Calculated properties

Calculations on Cu substituting for Hg in HgZn3S4 in P-4m2 (under +1.2% of biaxial strain in the (001) plane (on the ordered crystal's own axes), 1 in 4) with DFT (LDA) (remark: doubtful) yield a total spin magnetic moment of the cell of 0.000 μB and a largest atomic spin magnetic moment of 0.000 μB.